[ωB97M-V/SMD//B3LYP-D4] SiH3-SnH3 + HO2⁻ reaction in aqueous solution (Si–Sn bond oxidation, SiGeSn cluster model), 3 further explicit waters, etchant at 1 mol/L, multistep oxidation (remark: this method missed its lab check): electronic energy of the first intermediate (adduct) relative to the separated reactants = -35.7 kJ/mol, electronic energy of the second intermediate (bond cleaved, new group on the central atom) relative to the separated reactants = -63.3 kJ/mol, electronic energy of the third transition state relative to the separated reactants (Sn-O forms and O-O breaks) = -15.7 kJ/mol
[r2SCAN ΔSCF on r2SCAN+rVV10 geometries] clean TiN(100) slab, O atom (in OH; bonded to H, and to Ti of the surface) of the adsorbed product of the step H2O → OH* + H* (H2O dissociates at a bond to H), coverage 0.86 per nm² (remark: not checked against measurements; the product may have lower forms): shift in O 1s core ionisation energy (binding energy plus adsorbate-free surface work function) relative to oxygen attached to 2 H in H2O gas = -6.48 eV, oxygen 1s chemical shift (initial-state part, relative to oxygen bonded to 2 H in H2O vapour, after adding the work function of the surface without adsorbates) = -1.76 eV, final-state (FS) term of the O 1s CLS (ref. O bound to 2 H in H2O gas, adsorbate-free surface WF added) = -4.72 eV
[DD-r2SCAN] alpha-Al2O3 (space group R-3c), carbon–hydrogen complex (C_O–H_i), net spin 1 μB at charge +2 and 0 μB at charge +1, in a metastable form at charge +2 (remark: one charge is never the lowest (negative U); such values missed their lab check): Franck–Condon relaxation energy in charge state +2 after a vertical transition from charge state +1 = 1.87 eV, Huang–Rhys factor for lattice relaxation after the charge-state change +1 → +2, evaluated in charge state +2 = 27, effective phonon energy ħΩ in charge state +2, along the +2/+1 configuration coordinate = 64 meV, Franck–Condon relaxation energy in charge state +1 after a vertical transition from charge state +2 = 2.15 eV, Huang–Rhys factor for lattice relaxation after the charge-state change +2 → +1, evaluated in charge state +1 = 29, effective phonon energy ħΩ in charge state +1, along the +2/+1 configuration coordinate = 69 meV
[harmonic transition-state theory on rev-vdW-DF2] reaction Ir(C2H4)2(acac)* → Ir(C2H4)(acac)* + C2H4* on Ir(111) precovered with 7.4 O per nm², 1.61 nm² cell, acac: acetylacetonate (remark: this method missed its lab check on clean surfaces' barriers; may be too fast, as any rise to the separated fragments isn't counted): log10(k1/s⁻¹), forward step, T = 200 °C = 4.6, log10(k1/s⁻¹), forward step, T = 300 °C = 6.5, log10(k1/s⁻¹), forward step, T = 400 °C = 7.9
[r2SCAN+rVV10 on rev-vdW-DF2 geometries] bare Mo(110) substrate, ordered monolayer of C6H6O (R-OH → RO* + ½ H2, R = phenyl), 3.58 molecules per nm², 1 per cell (remark: not checked against measurements): bare-substrate work function = 4.76 eV
[ωB97X-D3(BJ)] gaseous WCl5(thf)⁺, singlet, cation of: pentachloro(tetrahydrofuran)tungsten: widest Cl–W–O angle = 180 degrees
[r2SCAN+rVV10//rev-vdW-DF2] reaction Ru(CH3)Cp(CO)2* + O* → Ru(CH2)Cp(CO)2* + OH* on Ru(0001) precovered with 10.1 O per nm², 1.59 nm² cell (remark: the same calculation in rev-vdW-DF2 missed its lab check on clean surfaces' barriers; the barrier may be too high, as the path starts above the reactants' lowest state; the clean surface's cell may differ in width; it binds differently on the clean surface): change in apparent activation energy relative to the clean surface, both measured from the gas phase = 3.14 eV
[G0W0@ωB97X-D3(BJ)//ωB97X-D3(BJ)] gaseous CHF=CF, name: 1,2-difluorovinyl radical (remark: not checked against measurements): EB of occupied level 13 (numbered from the HOMO, degenerate levels grouped) = 25.9 eV, EB of occupied level 14 (numbered from the HOMO, degenerate levels grouped) = 38.5 eV, EB of occupied level 15 (numbered from the HOMO, degenerate levels grouped) = 39.7 eV